First-principles data

| compound | symmetry | system | theory | remark | result |
|---|---|---|---|---|---|
| Cu1 Mn1 O2 | I4122 | - | r2SCAN | doubtful | DOS near E_F (about ±0.4 eV) 0.470 states/eV per atom; spin polarisation in the vicinity of the Fermi level -46.97 % |
| Si8 Ti1 W2 Zr1 | C222 | neutral Ti-on-Si antisite defect (next to 5 Si, 1 Ti, 3 W and 1 Zr), 24 atoms/cell | AM05 | - | DOS near E_F (about ±0.4 eV) 0.354 states/eV per atom |
| Ag1 Au3 La4 | Pm | - | PBEsol | - | DOS near E_F (about ±0.4 eV) 0.877 states/eV per atom; LaAu–LaAg mixing energy (Pnma endmembers as reference) -2.824 meV atom⁻¹ |
| Al2 Cu1 Pt2 Ru1 | P-4m2 | neutral Al interstitial, 24 atoms/cell | HSE12s | - | DOS near E_F (about ±0.4 eV) 0.386 states/eV per atom |